DFT results

SbSeCl, Br substituting for Cl in a sheet, on 1 of 12 sublattice sites
functional: HSE06
theoretical width of the largest electronic gap close to E_F: 1.928 eV
theoretical energy gap between occupied and unoccupied states: 1.928 eV

MgRh₂Al [P4/mmm]
functional: PBEsol
B_0: 161 GPa

BaYAgTe₃ [Cmcm]
functional: r2SCAN
absorption edge at α = 10 μm⁻¹: 2.589 eV
reflectivity at 589 nm: 29.34 %
refractive index at a wavelength of 589 nm: 3.356
k (589 nm): 0.144
refractive index at a wavelength of 193 nm: 1.526
k (193 nm): 1.881

Li₅AlS₄ [P2₁/m], neutral Al-on-S antisite defect (site 2 of 3), 40-atom supercell
functional: HSE06
theoretical width of the largest electronic gap close to E_F: 1.649 eV
theoretical energy gap between occupied and unoccupied states: 1.337 eV
net spin magnetization integrated over the cell: 1 μB
largest local spin magnetic moment μ_spin: 0.225 μB

Mg₆CrNiO₈ [P4/mmm], neutral missing O atom (next to 1 Cr, 4 Mg and 1 Ni), 32-atom supercell
functional: HSE06
D(E) averaged from about 0.4 eV below to about 0.4 eV above E_F: 0.007 states/eV per atom
net spin magnetization integrated over the cell: 10 μB
largest local spin magnetic moment μ_spin: 3.195 μB

ordered AlAs₀.₅Sb₀.₅ [Cm], neutral missing Al atom (next to 1 Al, 2 As and 4 Sb), 32-atom supercell
functional: PBEsol
D(E) averaged from about 0.4 eV below to about 0.4 eV above E_F: 0.349 states/eV per atom

Ba₂SrCl₆ [Immm], (1 1 0) facet, 8.2-Å-thick slab
functional: r2SCAN+SOC
surface energy γ: 0.21 J m-2

IrCo [I4₁/amd], (0 0 1) facet, 5.6-Å-thick slab
functional: r2SCAN
remark: doubtful: it includes the strain energy of another functional's geometry
surface energy γ: 2.76 J m-2

H₆PNO₄ [I4̄2d], Si substituting for P, on 1 of 4 sublattice sites
functional: DD-RSH-CAM
remark: doubtful: the cell's symmetry or starting geometry may have kept it from a lower structure
largest local spin magnetic moment μ_spin: 0.263 μB

MgSc₃Pd₂ [P4/mmm], (1 1 0) facet, 11.9-Å-thick slab
functional: PBEsol
D(E) averaged from about 0.2 eV below to about 0.2 eV above E_F: 0.926 states/eV per atom

ordered Ga₀.₁₂₅Al₀.₈₇₅As [Amm2], Hg substituting for Al (site 4 of 4), on 1 of 21 sublattice sites
functional: AM05
theoretical width of the largest electronic gap close to E_F: 1.341 eV
theoretical energy gap between occupied and unoccupied states: 0.000 eV

Ti5AlSb2 [C2/c]
functional: PBEsol+DMFT
maximum dynamically screened moment of a d shell in the paramagnetic state: 0.235 μB
largest instantaneous d-electron local moment: 1.685 μB

YbPd3Pt2 [Cmmm]
functional: PBEsol
remark: doubtful: two programs disagree under PBEsol
formation energy: -0.52 eV atom⁻¹

ordered Hf₁.₅Ti₀.₅CrIr [I4mm]
functional: PBEsol
V/N: 15.8 Å3/atom

Nb₇Mo [P4/mmm], neutral missing Nb atom (site 3 of 4), 32-atom supercell
functional: mBEEF
D(E) averaged from about 0.4 eV below to about 0.4 eV above E_F: 1.188 states/eV per atom

MnVP₂O₈F₂ [P1̄]
functional: PBEsol
largest local spin magnetic moment μ_spin: 3.240 μB

Pb₃CdS₂Se₂ [R3̄m], (101̄0) facet, 3.6-Å-thick slab
functional: N12
remark: doubtful: it includes the strain energy of another functional's geometry
surface energy γ: 0.29 J m-2

wurtzite CdSe [P6₃mc], Ti substituting for Cd, dopant: Ti, 5.56%
functional: r2SCAN
remark: doubtful: the moment doesn't fit the electron count, so bands are partly filled on this k-mesh
theoretical width of the largest electronic gap close to E_F: 1.271 eV
theoretical energy gap between occupied and unoccupied states: 0.000 eV
experiment: undoped CdSe (P63mc): band gap 1.7 eV (300 K)

ScPtGa [Pnma], (0 1 0) facet, 8.7-Å-thick slab
functional: r2SCAN
average nearest-neighbor distance: 2.585 angstrom
slab thickness between the outermost nuclei: 6.867 angstrom
shortest interatomic distance d_min: 2.523 angstrom

Sc₂SbTe [P4/mmm], (1 1 0) facet, 5.8-Å-thick slab
functional: PET-OMAD-S (machine-learned potential)
surface energy γ: 0.50 J m-2

YSc₃Al₂N₆ [P2/m]
functional: LDA
theoretical width of the largest electronic gap close to E_F: 0.230 eV
theoretical energy gap between occupied and unoccupied states: 0.230 eV

Y3Pd12In [P4/mmm], neutral Pd-on-Y antisite (site 1 of 2), 32-atom cell
functional: r2SCAN
D(E) averaged from about 0.4 eV below to about 0.4 eV above E_F: 0.649 states/eV per atom

BaGeAs₂ [I4̄2d], (1 1 0) facet, 13.2-Å-thick slab
functional: LDA
VBM depth below vacuum: 4.04 eV

ordered In₀.₆Ga₀.₂Al₀.₂Sb [Imm2]
functional: PBEsol
B_0: 46 GPa